[r²SCAN] monoclinic U2Os3Si5 [C2/c, #15]: U 6d contribution to N(EF) in states per eV per U atom = 0.25, U 5f contribution to N(EF) in states per eV per U atom = 1.38, Os 5d contribution to N(EF) in states per eV per Os atom = 0.27, Si 3p contribution to N(EF) in states per eV per Si atom = 0.12
[r2SCAN+U shifted to the HSE06 gap] triclinic SrMgNi(PO4)2 [P-1, #2]: n∞ = 1.67, electronic part of the relative permittivity (εel) = 2.79, refractive index at a wavelength of 589 nm = 1.68, long-wavelength Δn = 0.025, birefringence at 589 nm = 0.027, Abbe value = 70
[HSE06] tetragonal Ni14GaSb [P4/mmm, #123]: computed energy gap = 0.0 eV
[r²SCAN] tetragonal Zn9GaAl2 [P4/mmm, #123]: n(Al 3p) per atom summed over filled states = 3.3, band center ε_3p − EF of occupied Al states = -4.23 eV